Simulation summary

With LDA, we obtain for HfMnIrRh [F-43m] (remark: doubtful: it includes the strain energy of another functional's geometry) a heat of formation of -0.46 eV/atom.
Calculations on GdPd2Ga3 [P6/mmm] with rVV10+U yield a density of states within about 0.2 eV of the Fermi energy of 0.364 states/eV per atom, an electron spin polarization in an energy window around E_F of -4.55 % and a highest spin magnetic moment among all atomic sites of 6.904 μ_B.
Calculations on C7H5As [Pc] with PET-OMAD-S+D3(BJ) (machine-learned potential) yield a VRH shear modulus G of 3.85 GPa, a Young's modulus (Voigt–Reuss–Hill average) of 10.10 GPa and an isotropic Poisson ratio (VRH) of 0.312.
With r2SCAN, we obtain for ordered VSi0.5Ge0.5 [Fm-3m] (at a pressure of 12 GPa) a density of states within about 0.2 eV of the Fermi energy of 1.002 states/eV per atom and an average v_F of 3.388 10⁵ m/s.
With PBEsol, we obtain for GaB2NP2 [P3m1] a bulk elastic modulus of 167 GPa.
Calculations on CuSbTe2 [Amm2] with mBEEF yield a heat of formation of 0.02 eV/atom.
With EV93, we obtain for ordered PdTe0.5Se1.5 [Pc] (+0.75% (010) biaxial strain) a density of states within about 0.4 eV of the Fermi energy of 0.581 states/eV per atom.
With PBEsol, we obtain for Mn2Fe3Co2Ni3 [P4/mmm] a heat of formation of -0.01 eV/atom.
Calculations on Rh7Zn [Fm-3m] with r2SCAN yield a volume per atom of 13.7 A^3/atom.
Calculations on Cr3Si-type Mo3Al (under uniaxial strain of +2% in the [111] direction) with MACE-MPA-0 (machine-learned potential) yield an elastic strain energy of 4.078 meV atom⁻¹ and a uniaxial stress (+ tensile, − compressive) of 4.236 GPa.
Calculations on BaAg2SiS3Se [Cmc21] with MACE-MPA-0 (machine-learned potential) yield a heat of formation of -0.87 eV/atom.
Calculations on Sr2RuPt3Si4 [P-4m2] with HSE06 yield a bulk elastic modulus of 125 GPa.